* Ge1 Li4 S6 Si1 in Cm, (010) facet, 11.8 Å film: DFT (PBEsol) (remark: doubtful: it includes the strain energy of another functional's geometry) surface energy γ 0.26 J m⁻²
* ZrTiSi2 in Pmn21, (010) surface, 6.7 Å film: r²SCAN+SOC (remark: doubtful: it includes the strain energy of another functional's geometry) surface energy γ 2.52 J m⁻²
* β-NaS, (112̄0) facet, 11.3 Å film: DFT-LDA (remark: doubtful: it includes the strain energy of another functional's geometry) surface energy γ 0.52 J m⁻²
* Ge1 O4 Sn1 in Cmmm, (010) facet, 10.0 Å film: r2SCAN meta-GGA surface energy γ 1.38 J m⁻²